Compound; Space group; Case; Method; Remark; Result
AlHCl₂ adsorbed on the Cu (111) facet; -; -; detailed balance with unit sticking on rev-vdW-DF2; this method missed its lab check on binding energies; "log10(kd/s⁻¹) for desorption at 200 °C 1.8; log10(kd/s⁻¹) for desorption at 300 °C 4.3; log10(kd/s⁻¹) for desorption at 400 °C 6.0"
α-cristobalite SiO₂ (101) with silanol number αOH = 4.9 nm⁻² (single silanols); -; "N atom (in C6H18N3Zr; bonded to 2 C and Zr; one of 3 alike) of the adsorbed product of the step O-H* + Zr(NMe2)4 → O-Zr(NMe2)3* + HNMe2, coverage 0.61 per nm²"; r2SCAN ΔSCF on r2SCAN+rVV10 geometries; "its lab check passed, but had no case like this; the product may have lower forms"; EB(N 1s) (adsorbate-free surface E_vac = 0, calibrated to one experimental line) 403.13 eV
gas-phase reaction RuCp(SiH3)(CO)2 → Ru(SiH3)(CO)2 + Cp; -; -; ωB97M(2)//PBE0-D3(BJ); "not checked against measurements; far from the other functionals"; bond dissociation enthalpy, ΔH_298 507.7 kJ mol⁻¹
pristine aluminum (111) substrate; -; C atom (bonded to 2 H, O and C) of intact adsorbed EtOH, coverage 0.91 per nm²; r2SCAN on r2SCAN+rVV10 geometries; -; Bader charge on C in the ground state 0.43 e
the reaction SiH2N(C(CH3)(NCH3))(CH3)* → Me-amd* + SiH2* on Sc/Si-terminated ScSi(010) (axes c < a < b); -; Me-amd: N,N'-dimethylacetamidinate; harmonic transition-state theory on rev-vdW-DF2; "this method missed its lab check on barriers; the program warned about an electronic state"; "log₁₀ of the forward rate constant kf (s⁻¹) at 200 °C 12.5; log₁₀ of the forward rate constant kf (s⁻¹) at 300 °C 12.6; log₁₀ of the forward rate constant kf (s⁻¹) at 400 °C 12.7; base-10 logarithm of the per-site reverse rate constant in s⁻¹ at 300 °C and unit coverages 3.7"
bare TiN(100); -; "MoO2Cl2 adsorbed on a full inhibitor layer of butylphosphonic acid (bound by BuPO3H2 → PC4H10O3* + ½ H2; 5.6 per nm²), 1.78 nm² cell"; r2SCAN+rVV10; -; "nearest-neighbour distance from the molecule's Mo to inhibitor H 2.94 Å; height of the precursor Mo atom above the topmost heavy atom of the undisturbed layer 3.0 Å; q_Bader of the adsorbed molecule -0.31 e"
bixbyite yttrium sesquioxide; -; N substitutional on O (N_O), charge +2, spin 1/2, about C1 symmetry, nucleus: O with 1 N at 1.38 Å and 3 Y at 2.27 to 2.57 Å, 1.38 Å from the atom with the most spin; HSE06; -; Np↑ − Np↓ in the atom's PAW sphere 0.190 electrons
bare monoclinic ZrO2(-111); -; "surface Zr atom (bonded to 6 O and 2 H, and to B of the adsorbate; 1.3 Å below the adsorbate-free surface's top heavy atom) beside reacted B2H6 (rearranged), coverage 0.75 per nm²"; HSE06 ΔSCF on r2SCAN+rVV10 geometries; "its lab check passed, but had no case like this; other products may be lower; less sure for a transition metal in a compound"; Zr 3d5/2 relative binding energy (substrate line set to zero) 0.07 eV
interstitial H near the interface of amorphous HfO2 on amorphous Al2O3; -; 0.3 Å into the amorphous Al2O3 from interface 2, bonded to 1 O at charge +1, bonded to 2 Hf at charge -1; HISS; "one site in one model; not converged with the cell's size; its depth differs with its charge; the same calculation in HSE06 missed its lab check"; disproportionation energy U_eff for 2 D^q → D^(q+1) + D^(q−1), q = 0 -4.12 eV
thermal ALD of TaSi2 on Si-terminated TaSi2(10-12) from TaBr5, then SiH4, then H2; -; doses: 10 Pa for 2 s then 100 Pa for 10 s then 100 Pa for 10 s, with 5 s purges; a mean-field microkinetic model on optB88-vdW//rev-vdW-DF2 (worse than guessing on published processes); "this model missed its lab check; some by-products' volatility is assumed; saturation is unsure, as dense layers rebuild the surface; a dose's limit may be the assumed depth at some temperatures"; upper bound of the ALD temperature window, 50–400 °C scan 375 °C
glassy InGaZnO₄; -; "O atom (bonded to 2 In, 1 Ga and 1 Zn; 3.42 Å from the defect) at an O vacancy (charge 0; the missing O was bonded to 2 Ga and 1 Zn; nearest metals Ga at 2.3 Å, Zn at 2.7 Å, Ga at 3.1 Å, Ga at 3.2 Å and Zn at 3.5 Å)"; HSE06 on r2SCAN geometries; "such values missed their lab check; a learned potential made the glass; includes a lasting rearrangement of the glass"; nuclear quadrupole coupling constant C_Q of ¹⁷O -3.49 MHz
monoclinic HfO₂(001) after amination, with 3.8 bridging NH₂ and 3.8 bridging OH per nm²; -; etch step *Hf + *NH2 + HCl(g) + H2O(g) → *Hf-Cl + H2O(g) + NH3(g) (HCl turning NH2 into NH3, with H2O as the proton's relay), 1.06 nm² cell; ωB97M-V//r2SCAN+rVV10; "not checked against measurements; a barrierless path may exist; a better way to the gas may need less; a lower path may exist; the barrier may be largely the molecule's release from another site; the surface is metastable, as it has a lower form"; largest cumulative energy rise from any state to a later one on the reaction and desorption pathway 1.64 eV
single gas-phase pair of neutral Ag and W atoms; -; lowest electronic state found, classical scattering by the repulsive part of the potential, W striking Ag at rest, by laboratory energy; scalar-relativistic r2SCAN; not checked against measurements; "elastic stopping cross section at 270 eV 648 eV Å²; elastic stopping cross section at 811 eV 1280 eV Å²; elastic stopping cross section at 2704 eV 2510 eV Å²; elastic stopping cross section at 8113 eV 4270 eV Å²"
elementary step CH₂CC* + O* → CHCC* + OH* on Mo(110); -; -; rev-vdW-DF2; -; "breaking C-H bond distance at the TS 1.58 Å; H-O bond length in the transition state (forming bond) 1.18 Å; magnitude of the imaginary vibrational wavenumber at the saddle point, slab kept rigid 1306 1/cm; net Bader charge of the adsorbate at the transition state -2.14 e; ZPE difference between transition state and initial state -0.12 eV"
h-BN-like Al₀.₆₇Sc₀.₃₃N with 8.33% Ga substitution on the cation sublattice, layers constrained to be planar; -; clamped to the wurtzite phase's (0001) plane at +1% biaxial strain, one quasi-random Al28Sc16Ga4N48 cell; r2SCAN; not checked against measurements; "lattice constant a 3.301 Å; unit-cell parameter c 4.494 Å"
amorphous oxide of In and Ga in the atomic ratio 3:1; -; "O atom (bonded to 1 In and 2 Ga; 3.04 Å from the defect) at an O vacancy holding two H (charge +2; as one H on metal and a hydroxyl; the missing O was bonded to 1 In and 2 Ga; nearest metals Ga at 1.7 Å, Ga at 2.2 Å, In at 2.4 Å, In at 3.2 Å and Ga at 3.4 Å)"; LAK on r2SCAN geometries; "such values missed their lab check; a learned potential made the glass; includes a lasting rearrangement of the glass"; nuclear quadrupole coupling constant C_Q of ¹⁷O 3.09 MHz
the reaction CH3C(O)O* → CH3CO* + O* on Ir(211); -; -; optB88-vdW//rev-vdW-DF2; not checked against measurements; energy change of the surface reaction, each species adsorbed on its own -0.06 eV
wurtzite ZnO; P63mc; C on Zn's site, charge +2, C relaxed off the site, no free-carrier scattering, 1e20 defects/cm³; PBEsol (partly with r2SCAN force constants) + T-matrix and Boltzmann transport; "the same calculation in r2SCAN missed its lab check on dopants that give free carriers; the defect's scattering is probably a little low; rough, as an atom is too loosely held to be harmonic"; "κ_lat perpendicular to c at 300 K 13.6 W/(m K); κL ∥ c at 300 K 18.6 W/(m K)"
θ-TaN(0001), with a full layer of NH in the places of the next N; -; "Cl atom (in Cl3Hf; bonded to Hf; accepting an H bond from N; one of 3 alike) of the adsorbed product of the step N-H* + HfCl4 → N-HfCl3* + HCl, coverage 1.12 per nm²"; r2SCAN ΔSCF on r2SCAN+rVV10 geometries; "its lab check passed, but had no case like this; an idealized termination; the slab is probably too thin, so it may be 0.4 eV off; the product may have lower forms"; Cl 2p3/2 XPS peak position on a Fermi-referenced binding-energy scale calibrated with one measured line 197.96 eV
glassy In₂O₃; -; "O atom (bonded to 4 In; 3.66 Å from the defect) at an O vacancy holding one H (charge +1; as H on metal; the missing O was bonded to 3 In; nearest metals In at 1.6 Å, In at 2.2 Å, In at 2.4 Å, In at 3.1 Å and In at 3.8 Å)"; r2SCAN; "not checked against measurements; a learned potential made the glass; includes a lasting rearrangement of the glass; without the cell's charged background, about 0.2 eV higher per unit of positive charge; with the core hole its sign may differ"; "initial-state O 1s binding energy relative to the average for oxygen in the defect-free film 0.25 eV; O 1s BE shift (initial state only, same atom, defective minus pristine) -0.08 eV"
[Ru(NH₃)₅(OH)]⁺ in aqueous solution; -; octahedral, singlet; B3LYP-D4/C-PCM with no outer waters; -; maximum harmonic frequency ω_max 3786 1/cm
fully strained Si₀.₅Ge₀.₅(001)-(2×1) on the Si lattice, Cl-covered, in-plane strain −2.0%; -; "reaction SiH4(g) + Cl* → H* + SiH3Cl(g) (exchange with a surface group; the two bonds swap partners) at a surface Si atom, 2.36 nm² cell"; HSE06-D3(BJ)//r2SCAN+rVV10; "not checked against measurements; one random arrangement of the alloy"; "adsorption energy of the reactant before it reacts (negative values mean binding) -0.18 eV; reaction energy after desorption of the gaseous product, relative to the separated reactants 0.03 eV; energy of the adsorbed products relative to the separated reactants, before desorption -0.12 eV; desorption energy E_des (gaseous product) 0.14 eV"
gaseous (CH3)2CHNC(N(CH3)2)NC(CH3)2; -; -; ωB97M-V//ωB97X-D3(BJ); not checked against measurements; adiabatic ionization energy (AIE) 7.21 eV
GaAs (gallium monoarsenide); F4̄3m, cubic; substitutional N on the As site at the (111) extrinsic stacking fault, charge 0; r2SCAN (VASP); -; "Bader charge of N at the site nearest the fault plane -1.4 e; d_min(N–Ga) at the site closest to the fault plane 2.075 Å; distance of the N atom from its nominal position when occupying the site nearest the fault plane 0.00 Å; QTAIM charge of N at a site remote from the fault -1.4 e; shortest nearest-neighbour distance d(N–Ga) at a site remote from the fault 2.076 Å; distance of the N atom from its ideal site in the bulk-like region far from the fault 0.00 Å"